Calculated properties

## SbGaAs₂ [Pm, #6]
RPBE+D3 results
remark: doubtful: it includes the strain energy of another functional's geometry
ΔEf: -0.02 eV/atom

## RuAl₂ [I4/mmm, #139]
DFT-PBEsol results
G_Hill: 127.4 GPa
Hill-averaged Young's modulus: 308.8 GPa
elastic stiffness coefficient c11: 306.2 GPa
elastic stiffness coefficient c12: 120.4 GPa
elastic stiffness coefficient c13: 117.8 GPa
elastic stiffness coefficient c33: 285.2 GPa

## Hf₂TaSe₆, free-standing 2D crystal
DFT-PBE results
a: 3.666 Å
cell length b: 19.09 Å
nearest-neighbor distance averaged over all atoms: 2.644 Å
height difference Δz between the highest and lowest atoms: 3.244 Å
minimum first-shell distance around Se: 2.618 Å
maximum distance from Se to its first-shell neighbors: 2.689 Å

## PbZnO₂ [P4/nmm, #129], ε_biax = +3% in the (001) plane, all other strains zero
PBE+D3(BJ) results
hole effective mass (harmonic mean over directions): 0.775 m0

## In₂GaAlS₆ [P-6m2, #187]
DFT-HSE06 results
computed Eg: 1.10 eV

## CsHClF [Ima2], -1.5% biaxial strain in the (010) plane, other dimensions held
DFT (LDA) results
computed minimum direct band gap: 4.973 eV

## SnSi2 [I4/mmm]
DFT-PBEsol results
remark: doubtful
cell length c: 10.17 Å

## SbMnSe₃ [C2/m, #12]
DFT-HSE06 results
computed Eg: 0.00 eV